1. Cr2SiBi (space group P-1): r2SCAN+rVV10 magnetization M 0.01 Bohr magnetons per atom
2. rhombohedral hafnium chromium boride Hf8CrB18 (space group R-3m), double counting: fixed, bands: r2scan, kelvin: 600: r2SCAN+DMFT at 600 K with a fixed double counting, paramagnetic energy gap from paramagnetic DMFT 0.0 eV, long-time local moment from DMFT 1.27 μB, instantaneous local moment from dynamical mean-field theory 2.3 μB
3. Ba6Ni3O11 (space group Immm), (001) surface: DFT-r2SCAN WF 2.77 eV
4. tetragonal manganese iron germanide Mn2FeGe(111) surface (space group I-4m2): DFT-r2SCAN WF 4.26 eV